DFT results

bare W(110) vs. amorphous Si3N4 (4.3 nm⁻² NH2, 4.3 nm⁻² NH), initial uptake of MoCl5 after the inhibitor 1-hexyne (100 Pa; a full layer wherever it stays), precursor partial pressure 10 Pa
functional: transition-state theory on optB88-vdW//r2SCAN+rVV10 (no better than guessing on published processes)
remark: r2SCAN+rVV10 missed its lab check on sticking probabilities; first steps on ideal surfaces, not a film's selectivity; one patch of a glass that a learned potential made; the limits are for a further step that takes 1 s or no time; the slab has a lower form; this approach missed its lab check on selectivity; uptake on Si3N4 may be too high; uptake on W(110) is rough
lower limit of log10 of the uptake rate on W(110) over that on Si3N4 (250 °C): -21.7
lower limit of log10 of the uptake rate on W(110) over that on Si3N4 (400 °C): -20.8
lower limit of log10 of the uptake rate on W(110) over that on Si3N4 (550 °C): -19.8
upper limit of log10 of the uptake rate on W(110) over that on Si3N4 (250 °C): -15.2
upper limit of log10 of the uptake rate on W(110) over that on Si3N4 (400 °C): -13.0
upper limit of log10 of the uptake rate on W(110) over that on Si3N4 (550 °C): -11.2